Calculated properties

single Ag adatom on the Al(110) surface by r2SCAN+rVV10 -> distance to the nearest Al atom (at its lowest site) 2.60 Å, height above the clean surface's outermost atom (at its lowest site) 1.12 Å, Bader charge (at its lowest site) -1.26 e, magnitude of its Hirshfeld spin moment (at its lowest site) 0.00 μB